Computed values

Al3Ir in P6_3/mmc, -4.5% (0001) biaxial strain, out-of-plane dimension fixed by RPBE -> DOS within ~0.2 eV of EF 0.232 states/eV per atom, energy relative to the unstrained structure 94.55 meV atom⁻¹, average in-plane normal stress (+ tensile, − compressive) -23.81 GPa
GaIn2Cu3O6 in C2/m by DFT (LDA) (remark: doubtful) -> hole eff. mass (directional harmonic avg.) 4.488 mₑ
Co6TaNb in P-6m2 by DFT-PBEsol -> DOS within ~0.2 eV of EF 0.919 states/eV per atom
AlBP2 in R3m, (11-20) biaxial strain, ε = -1.5% by DFT-PBEsol -> unit cell dimension a 3.471 Å, c-axis lattice parameter 17.58 Å, density 2.678 g/cc, mean nearest-neighbour (NN) spacing 2.054 Å, shortest B–X distance (X in the first shell) 1.947 Å, maximum first-shell bond length around boron 2.110 Å
MoZrTiN3 in I4mm by SCAN -> DOS within ~0.2 eV of EF 0.450 states/eV per atom
HgCdTe2 in P-4m2 by DFT-PBEsol -> V/N 34 A^3/atom
PbMg3Se4 in Pm-3m by DFT (LDA) -> V/N 22 A^3/atom
tetragonal yttrium dicarbide, +2.25% shear, axes [001] and [100] by DFT (LDA) -> DOS within ~0.2 eV of EF 0.245 states/eV per atom, average Fermi velocity 9.751 10⁵ m/s, energy relative to the unstrained structure -0.022 meV atom⁻¹, shear stress 0.009 GPa